DFT results

HSE06 ΔSCF on r2SCAN geometries predicts that the vacancy–carbon complex (v_As–C_As) in GaAs (charge 0, atom: As with 4 Ga at 2.41 to 2.48 Å, 4.0 Å from the defect) (remark: such values missed their lab check; one k-point can split like atoms by about 0.3 eV) has an As 3d core-level shift (CLS) referenced to the ideal bulk crystal of 0.16 eV.
r2SCAN ΔSCF on HSE06 geometries predicts that an As atom (bonded to 2 Ga at 2.45 to 2.49 Å and 2 In at 2.63 to 2.64 Å; 2.9 Å into the In0.5Ga0.5As from the interface) in a stack of Al2O3 film on the In0.5Ga0.5As(110) substrate (remark: atoms' shifts narrowly missed their lab check; one small model of the interface; the alloy is an ordered stand-in) has an As 3d BE shift (reference: mean peak position inside the In0.5Ga0.5As) of 0.11 eV.